Computed values

* Nb6RhGa (space group Pm-3): HSE06 calculated bandgap 0.00 eV
* CdSe (space group Cmc21): LDA calculated bandgap 0.33 eV [lab value: CdSe (hexagonal, P63mc): band gap = 1.7 eV]
* InBSb2 (space group P-4m2), +2% uniaxial strain along [100]: AM05 calculated bandgap 0.00 eV
* monoclinic PdAlTe4 (space group C2/m), (001) in-plane biaxial strain of -2.4%: HSE06 calculated bandgap 0.00 eV
* monoclinic ordered CuZn0.5Cd0.5VO4 (space group C2/m), (001) in-plane biaxial strain of +1.5%: HSE06 calculated bandgap 2.41 eV
* tetragonal IrCuGa4 (space group P4/mmm): r2SCAN calculated bandgap 0.00 eV
* trigonal SrHgCu2As2 (space group P-3m1): HSE06 calculated bandgap 0.00 eV
* rock-salt CsF (space group Fm-3m), ε_[001] = -0.8%, uniaxial: GW (G0W0@PBE) calculated bandgap 8.21 eV [lab value: unstrained CsF (NaCl structure, Fm-3m): band gap = 9.8 eV]